Sc6MnAs2 in #189 / PET-OMat-S (machine-learned potential) / shear modulus (Hill average) 41.62 GPa / Young's modulus (Hill average) 104.5 GPa / elastic constant C11 123.2 GPa / elastic constant C12 50.35 GPa / elastic constant C13 49.39 GPa / elastic constant C33 98.78 GPa
(10-10) CsMgBr3 surface in #194, 6.5 Å thin film / LAK / electron affinity 1.03 eV
V6IrAu in #200 / HSE06 hybrid DFT / calculated band gap 0.00 eV
Sn3Ge3Se2Te4 in P1, neutral Se interstitial, 24-atom cell, from the pure elements / r2SCAN+rVV10 / formation energy 1.69 eV
TiPd6Bi in #123 / HSE06 hybrid DFT / density of states within about 0.4 eV of the Fermi level 0.385 states/eV per atom
BaV2O6 in C2/m, (010) surface, 3.7 Å film / HSE06 hybrid DFT / ionization potential 8.03 eV
Ag2CdSnS4 in #31, Pb_Ag center, on 1 of 8 sublattice sites / vdW-DF2 (remark: doubtful: it includes the strain energy of another functional's geometry) / substitution energy 0.06 eV
ZrCoNiZn in F-43m, (110) surface, 8.5 Å film / DFT-LDA (remark: doubtful: it includes the strain energy of another functional's geometry) / surface energy 2.04 J/m²